Computed values

r2SCAN+rVV10 gives an F atom (bonded to N; one of 3 alike) of intact adsorbed NF3 on fluorinated (001)-oriented m-HfO2 slab with 7.6 bridge-bonded F atoms per nm² (0.95 nm⁻² coverage) (remark: one of several forms of this termination; the surface is metastable, as it has a lower form; at best metastable, as a reacted form is lower) a bond length F-N of 1.36 Å and a height above the adsorbate-free surface's top heavy atom of 1.8 Å.